hafnium zirconate (Cmmm, no. 65), (100) slab, 13.7 Å thick layer
functional: PBE
ionization potential: 7.36 eV

zinc monoselenide, thin film exposing the (110) face, roughly 12 Å in thickness, outermost Se sites occupied by Te
functional: WC
ionization potential: 5.06 eV

GeSb2S2Te2 (R3m, no. 160), two-dimensional crystal, 2 ML
functional: PBE
remark: doubtful
ionization potential: 5.12 eV

HfZr2S6 (P-3m1), (10-10) surface, 8.1 Å film
functional: PBEsol
ionization potential: 6.30 eV